Simulation summary

An O atom (bonded to 2 Ga and 1 Zn at 1.82 to 2.09 Å) in amorphous Ga-Zn oxide (Ga:Zn = 2:1) (defect-free, quenched sample 3) was studied in HSE06 on r2SCAN geometries (remark: such values missed their lab check; a learned potential made the glass), where its electric quadrupole coupling constant C_Q of the O-17 nucleus equals 5.35 MHz.